First-principles data

| compound | space group | case | method | compression modulus [GPa] |
|---|---|---|---|---|
| AlRuNi2C | P4/mmm, tetragonal | - | GGA-PBEsol | 242 |
| SrLi6Zn4 | P-6m2, hexagonal | at the lattice parameters of SrMg6Zn4 | GGA-PBEsol | 18 |
| Pb3Sn2HgSe6 | C2/m, monoclinic | - | PET-MAD-S 1.6 (machine-learned potential) | 50 |
| BaPd2Zn5 | Immm | - | PET-OMat-S (machine-learned potential) | 36 |
| YIn2AlP4 | I4/mmm, tetragonal | - | PET-MAD-S 1.6 (machine-learned potential) | 87 |
| ordered Ta0.5Nb0.5W3 | Amm2, orthorhombic | - | PET-OMAD-S (machine-learned potential) | 262 |
| Ti2Si | I4/mcm, tetragonal | - | GGA-PBEsol | 149 |
| Gd4BiSbO4 | P4/mmm, tetragonal | - | r²SCAN | 74 |